| formula | space group | case | method | remark | result |
|---|---|---|---|---|---|
| clean (001) face of TiSi2 in the C54 structure | - | surface Si atom (bonded to Si and 4 Ti, and to 2 C and Co of the adsorbate; level with the adsorbate-free surface's top heavy atom) beside intact adsorbed dicobalt hexacarbonyl tert-butylacetylene, coverage 0.64 per nm² | r2SCAN ΔSCF on r2SCAN+rVV10 geometries | its lab check passed, but had no case like this; the thin slab distorts; the surface is metastable, as it has a lower form; partly dissociated, with a bond stretched by over 18% | core-level Si 2p3/2 binding energy (from the Fermi level, calibrated to one measured line) 99.67 eV; core-level Si 2p3/2 binding-energy shift (relative to the substrate's own line) 0.70 eV; initial-state part of the Si 2p3/2 shift (relative to the substrate's own line) 0.59 eV; final-state (screening) part of the Si 2p3/2 shift (relative to the substrate's own line) 0.11 eV |
| GaN/SiO2 heterostructure formed on the polar surfaces of GaN | - | Ga atom (bonded to 3 N at 1.85 to 1.87 Å; 0.0 Å from the defect's centre; 1.1 Å into the GaN from the interface at the Ga face (0001) of GaN) at a Ga dangling bond (backed by three N) (charge +1; 1.1 Å into the GaN from the interface at the Ga face (0001) of GaN) in a stack | r2SCAN ΔSCF on HSE06 geometries | atoms' shifts narrowly missed their lab check; one small model of the interface | core-level Ga 2p binding-energy shift (relative to the same atom without the defect) 1.82 eV |
| Pd2Si (palladium silicide) | P-62m | germanium impurity atoms dissolved, rich limits set by the pure elements or spontaneous vacancies, ignoring other compounds | optB86b-vdW on r2SCAN geometries | not checked against measurements | equilibrium activation energy of diffusion as an interstitial, from its most stable site (Pd-rich) 5.09 eV; equilibrium activation energy of diffusion as an interstitial, from its most stable site (Si-rich) 3.08 eV |
| N at the coincidence interface of Cu(111) with Ta-terminated rock-salt TaN(111) | - | one solute atom per 0.72 nm², matched at 13:9 surface cells, rotated by 13.9°, TaN strained by -2.3% and -2.3% | DFT-PBEsol | not checked against measurements; an idealized interface, with no sites tried inside the TaN; the partner has distorted | segregation energy from an interstitial site in bulk Cu (negative if bound) (most stable site) -2.74 eV |
| gas-phase ligand-exchange reaction TaI5 + GeH4 → TaHI4 + GeH3I | - | - | transition-state theory with Eckart tunneling on PW6B95-D3(BJ)//ωB97X-D3(BJ) | not checked against measurements | log10 of the rate constant in cm³ molecule⁻¹ s⁻¹ (100 °C, high-pressure limit) -22.7; log10 of the rate constant in cm³ molecule⁻¹ s⁻¹ (200 °C, high-pressure limit) -20.8; log10 of the rate constant in cm³ molecule⁻¹ s⁻¹ (300 °C, high-pressure limit) -19.5; log10 of the rate constant in cm³ molecule⁻¹ s⁻¹ (400 °C, high-pressure limit) -18.5 |
| amorphous Ga2O3 | - | O atom (neighbours Ga at 1.84 Å (which has 4 O), Ga at 1.85 Å (4 O), Ga at 2.11 Å (6 O); 3.77 Å from the defect) at an O vacancy (charge +2; the missing O was bonded to 3 Ga; nearest metals Ga at 1.6 Å, Ga at 2.5 Å, Ga at 2.7 Å, Ga at 3.2 Å and Ga at 3.3 Å), 1 eV broadening, energy scale calibrated to ZnO's measured peak | LAK with a full core hole on r2SCAN geometries | such values missed their lab check; a learned potential made the glass | onset of the O K-edge absorption (where the cross-section reaches 0.25 Mb) 532.14 eV; centroid of the O K-edge absorption (over 528 to 548 eV) 538.60 eV; peak energy of the O K-edge absorption (1st of 4 peaks) 534.4 eV; peak energy of the O K-edge absorption (2nd of 4 peaks) 536.6 eV; peak energy of the O K-edge absorption (3rd of 4 peaks) 539.2 eV; peak energy of the O K-edge absorption (4th of 4 peaks) 543.2 eV |
| Mo(110) (clean) | - | gain peak (mostly the antisymmetric deformation of CH3 bonded to N) in the infrared difference spectrum (after less before, reacting groups only, field normal to the surface, 20 cm-1 line width) of the step SiMe3(NMe2) → SiMe3* + NMe2*, 1.1 nm² cell | r2SCAN+rVV10 | such values missed their lab check in r2SCAN+rVV10; the product may have lower forms | harmonic wavenumber 1479 cm-1 |
| the aqueous oxidation of the Si-Ge bond of SiF3-Ge(GeH3)3 (a cluster model of SiGe) by peracetic acid | - | 3 further explicit waters, etchant at 1 mol/L, an alternative to the lowest path found, multistep oxidation | ωB97M-V/C-PCM//B3LYP-D4 | this method missed its lab check; ωB97M-V's barriers for Ge and SiGe are far above those from measured etch rates | Gibbs energy barrier at 25 °C (largest rise from the reactants or any minimum reached first) 65.9 kJ/mol |
| α-Al2O3 | R-3c | Ga on Al's site next to Mg on Al's site, charge +1, spin 1, about C1 symmetry, nucleus: O with 4 Al at 1.87 to 2.01 Å, 2.5 Å from the atom with the most spin | r2SCAN on HSE06 geometries | - | quadrupole coupling eQVzz/h of ¹⁷O -1.00 MHz; net spin on the atom (in its Voronoi cell) 0.138 electrons |
| interstitial Cl near the interface of amorphous HfO2 on amorphous InGaZn4O7 | - | 3.2 Å into the amorphous InGaZn4O7 from interface 2, bonded to 3 Hf + 1 In + 1 Zn at charge +3, bonded to 2 Zn at charge -1 | DFT-HSE06 | one site in one model; not converged with the cell's size; this method missed its lab check | effective correlation energy U (charge 0) -0.11 eV |
| In_i near the a-Al2O3/a-InGa3Zn2O8 interface | - | 2.8 Å into the amorphous InGa3Zn2O8 from interface 1, bonded to 6 O at charge +3, bonded to 1 Ga + 3 O at charge +1, Fermi level at the VBM of amorphous InGa3Zn2O8, against tetragonal In | HISS | one site in one model; a hybrid's energy for a metal is a doubtful reference; not checked against measurements | formation energy (charge +2) -4.97 eV; formation energy (charge +1) -1.84 eV |
| InP (indium phosphide) | - | Be dopant on an In site next to a S dopant on a P site (Be_In–S_P), charge 0, C3v symmetry, local vibrational mode: the 2nd highest of 6 | PBEsol at r2SCAN's lattice | may lie within the host's longitudinal optical band | harmonic wavenumber (64-site cell, one k-point) 363 cm-1 |
| F-modified a-InGaZnO4 (O → 2 F, 3.4 per nm²), initially bare | - | recoil ejection of ZnF from the surface, kick along the outward normal to the group ZnF as a whole with ligands that it shared with its neighbours, which has 2 Zn-O, 2 Zn-F and 1 F-Ga bonds to the surface and whose Zn lies 1.20 Å below the highest atom, 1.16 nm² cell at 0 K, one trajectory after a recoil of 7.585 eV, the departing fragment being the kicked atoms with any ligands that hung on them, less any that have broken away | r2SCAN molecular dynamics | may be off, as the trajectory didn't conserve energy well; a learned potential made the glass | magnetic moment within the departing fragment's atomic spheres (at 150.21 fs) 0.00 μB; magnetic moment within the departing fragment's atomic spheres (at 192.12 fs) 0.00 μB |
| clean (-111) face of HfO2 in the monoclinic phase | - | C atom (bonded to 3 H and C; 2.1 Å above the adsorbate-free surface's top heavy atom; one of 2 alike) of intact adsorbed SiH3(NiPr2), coverage 0.76 per nm² | r2SCAN on r2SCAN+rVV10 geometries | at best metastable, as a reacted form is lower | Bader charge of C (ground state) -0.01 e; Bader charge of C (with the core hole, counting its charge) -1.10 e; adsorbate's gain of Bader electrons with the core hole (which overstates the charge transfer) 0.11; range of the initial-state C 1s shifts over the like atoms (highest less lowest) 0.06 eV |
| substitutional Cl on the O site in amorphous In-Zn-O (In:Zn = 5:1) | - | mean over sites | HSE06 (relaxed in HSE06) + transition-state theory with r2SCAN prefactors | a learned potential made the glass; not checked against measurements; a lower hop is often missed; one hop doesn't show how mobile it is | log10 of the lowest-barrier hop's rate per second (charge +1, Cl moves to another place, at 100 °C) -13.9; log10 of the lowest-barrier hop's rate per second (charge +1, Cl moves to another place, at 250 °C) -6.1; log10 of the lowest-barrier hop's rate per second (charge +1, Cl moves to another place, at 400 °C) -1.9 |
| gaseous AlMe(NiPr2) | - | name: (diisopropylamido)(methyl)aluminium | G0W0@ωB97X-D3(BJ)//ωB97X-D3(BJ) | not checked against measurements | binding energy of occupied level 13 (counted from the highest, with levels of like energy grouped) 14.1 eV; binding energy of occupied level 14 (counted from the highest, with levels of like energy grouped) 14.6 eV; binding energy of occupied level 15 (counted from the highest, with levels of like energy grouped) 14.9 eV; binding energy of occupied level 16 (counted from the highest, with levels of like energy grouped) 15.5 eV; binding energy of occupied level 17 (counted from the highest, with levels of like energy grouped) 16.4 eV; binding energy of occupied level 18 (counted from the highest, with levels of like energy grouped) 18.1 eV |
| gas-phase ligand-exchange reaction TaH2Br3 + AlH3 → TaH3Br2 + AlH2Br | - | - | PBE0-D3(BJ)//ωB97X-D3(BJ) | not checked against measurements | transition-state enthalpy at 298 K (relative to the separated reactants, singlet path, step 1 of 2) -121.5 kJ/mol |
| GaP (gallium phosphide) | - | Te dopant on a P site next to a P-site vacancy (Te_P–V_P), charge +1, spin 1/2, about C1 symmetry, nucleus: Ga with 2 P at 2.41 to 2.43 Å, 1 Ga at 2.70 Å and 1 Te at 2.89 Å, 3.46 Å from the atom with the most spin | PBEsol on HSE06 geometries | this charge is never the stable one; the isotropic part lacks core polarization | isotropic ⁶⁹Ga hyperfine coupling a 213 MHz; axial ⁶⁹Ga hyperfine coupling b (A∥ = a + 2b) 14.9 MHz |
| zinc-blende SiGe | F-43m | interstitial Co, an ordered alloy, charge +1, spin 1, about Td symmetry, nucleus: Co with 4 Si at 2.45 to 2.46 Å and 6 Ge at 2.80 to 2.81 Å, part of the defect and with the most spin | DD-PBE0 on HSE06 geometries | - | net spin on the atom (in its Voronoi cell) 1.646 electrons |
| gaseous CuCl(N2) | - | name: chloro(dinitrogen)copper | G0W0@ωB97X-D3(BJ)//ωB97X-D3(BJ) | not checked against measurements | binding energy of occupied level 7 (counted from the highest, with levels of like energy grouped) 18.5 eV; binding energy of occupied level 8 (counted from the highest, with levels of like energy grouped) 21.8 eV; binding energy of occupied level 9 (counted from the highest, with levels of like energy grouped) 23.1 eV; binding energy of occupied level 10 (counted from the highest, with levels of like energy grouped) 36.7 eV |
| amorphous In-Ga-Zn oxide (In:Ga:Zn = 3:1:1) | - | O atom (neighbours In at 2.09 Å (which has 5 O), In at 2.14 Å (5 O), Zn at 2.21 Å (4 O), In at 2.21 Å (5 O); 2.48 Å from the defect) at an O vacancy with one H 2.9 Å away (charge -1; as H on metal; the missing O was bonded to 2 In, 1 Ga and 1 Zn; the metals nearest to the vacant site are Ga at 1.4 Å, In at 2.0 Å, In at 2.2 Å, Zn at 2.4 Å and Ga at 3.2 Å) | DFT-r2SCAN | such values missed their lab check; a learned potential made the glass; the structure isn't a minimum in HSE06; it may ionize in a larger cell; metals trap two of the electrons, and in HSE06 such forms are almost never as stable as charge +1 | quadrupole coupling C_Q of ¹⁷O 3.19 MHz; field-gradient asymmetry η 0.56 |
| In2O3:Pb (Ia-3, [Pb] = 4.8×10²⁰ cm⁻³, 1.56% of In sites) | - | periodic array of neutral dopants, site beside 6 O, at the undoped r2SCAN lattice, site symmetry 2, no spin-orbit coupling | DFT-r2SCAN | not checked against measurements; another form is close in energy, and other methods may prefer it | shift of the valence band edge on doping (aligned at the host's cores) -0.019 eV; spectral weight kept by the valence band edge 99 %; share of the valence band edge on Pb 0.0 %; shift of the conduction band edge on doping (aligned at the host's cores) -0.146 eV; spectral weight kept by the conduction band edge 93 %; share of the conduction band edge on Pb 5.6 % |
| diffusion of Cu on interstitial sites along the (10-12) twin boundary in TaN of WC type | - | - | DFT-PBEsol | not checked against measurements | migration barrier (along [1-210]) 0.50 eV; migration barrier (along [10-1-1]) 4.88 eV |
| amorphous Ga-Zn oxide (Ga:Zn = 5:1) | - | Ga atom (bonded to 4 O; 3.63 Å from the defect) at interstitial H (charge -1; as H on metal; nearest metals Ga at 1.7 Å, Ga at 1.9 Å, Ga at 2.7 Å, Ga at 3.3 Å and Ga at 3.4 Å) | HSE06 on r2SCAN geometries | such values missed their lab check; a learned potential made the glass; usually not the lowest form at this charge | quadrupole coupling C_Q of ⁷¹Ga -8.8 MHz |
| cubic yttrium oxide | - | N dopant on an O site next to an Y-site vacancy (N_O–V_Y), charge +1, spin 1/2, on the Y site with 6 O at a mean 2.28 Å, about C1 symmetry, nucleus: Y with 6 O at 2.22 to 2.44 Å and 1 N at 2.94 Å, 2.94 Å from the atom with the most spin | r2SCAN on HSE06 geometries | the isotropic part lacks core polarization | isotropic ⁸⁹Y hyperfine coupling a 1.40 MHz; axial ⁸⁹Y hyperfine coupling b (A∥ = a + 2b) -0.33 MHz |
| free-standing (100) slab of antipolar orthorhombic (Pbca) Hf0.5Zr0.5O2 with 6 cation layers | - | indexed on a 10.0 × 5.2 × 5.1 Å cell, Hf and Zr in alternate planes, with 1 × (3 O replaced by 2 N) on each face per 27 Å² cell | r2SCAN+rVV10 | the same calculation in HSE06 missed its lab check; the k-mesh can miss a band edge | ionisation energy (from the bulk band edge, face with the higher vacuum level) 7.50 eV; ionisation energy (from the bulk band edge, face with the lower vacuum level) 6.15 eV |
| GaAs (gallium arsenide) | - | O dopant on an As site next to an interstitial H atom (O_As–H_i), charge 0, C3v symmetry, local vibrational mode: the 2nd highest of 4, shared by the defect's O and H, 2-fold degenerate | RPBE at r2SCAN's lattice | the cell may be too small | harmonic wavenumber (64-site cell, one k-point) 428 cm-1 |
| amorphous In-Zn oxide (In:Zn = 2:1) | - | In atom (bonded to 6 O; to 5 O without the defect; 3.70 Å from the defect) at an O vacancy (charge +2; the missing O was bonded to 4 In and 1 Zn; nearest metals Zn at 2.3 Å, In at 2.4 Å, In at 2.4 Å, In at 2.5 Å and In at 2.8 Å) | LAK on r2SCAN geometries | such values missed their lab check, which had only other elements; a learned potential made the glass; includes a lasting rearrangement of the glass | quadrupole coupling C_Q of ¹¹⁵In 162 MHz |
| H-passivated Ge(100)-(2×1), each dimer atom bonded to one H | - | reaction Ge-H* + Zr(NMe2)4 → Ge-NMe2* + ZrH(NMe2)3 (ligand's swap with surface hydrogen), 1.28 nm² cell | rev-vdW-DF2//r2SCAN+rVV10 | not checked against measurements | adsorption energy before reaction (negative if bound) -0.61 eV; reaction energy (from the separated reactants to the separated products) 0.79 eV; reaction energy (from the separated reactants to the adsorbed products, before desorption) -0.21 eV; desorption energy of the gaseous product 1.00 eV |
| one carbon atom introduced into the amorphous Ti35Si22N43 structure | - | in one cell, at the highest saddle of the easiest endless path, with nearby atoms Si 1.79, Si 1.94, Ti 1.94 Å away, without zero-point energy | DFT-r2SCAN | not checked against measurements; for H in metallic glasses such barriers are mostly above the measured ones; a learned potential made the glass | activation energy of permeation (per atom, from diamond) 1.91 eV |
| clean (10-10) facet of AlN | - | ordered monolayer of the thiol C6H5F9S (R-SH → RS* + H*, R = 1H,1H,2H,2H-perfluorohexyl, H* on a surface anion), 2.59 molecules per nm², 2 per cell | BEEF-vdW on rev-vdW-DF2 geometries | this kind of calculation missed its lab check; such changes were mostly too negative | change in work function on coating (the step in the vacuum level, with no band bending) 0.21 eV |
| amorphous 5:1:6 indium-gallium-zinc oxide | - | In atom (bonded to 5 O; 3.44 Å from the defect) at an O vacancy holding two H (charge +2; as one H on metal and a hydroxyl; the missing O was bonded to 4 Zn; nearest metals Zn at 1.9 Å, Zn at 1.9 Å, Zn at 2.0 Å, Zn at 2.0 Å and Ga at 3.6 Å) | DFT-r2SCAN | not checked against measurements; a learned potential made the glass; without the cell's charged background, about 0.2 eV higher per unit of positive charge; with the core hole its sign may differ | initial-state In 1s binding-energy shift (relative to its element's mean in the defect-free film) 0.07 eV; initial-state In 1s binding-energy shift (relative to the same atom without the defect) 0.09 eV |